We ran vdW-DF2 on Ba₂TiRuO₆ (space group Cmmm, orthorhombic) and found that its average DOS within approximately ±0.4 eV of the Fermi level is 0.344 states/eV per atom, its spin polarisation in the vicinity of the Fermi level is 2.92 % and its largest atomic spin magnetic moment is 0.638 μ_B.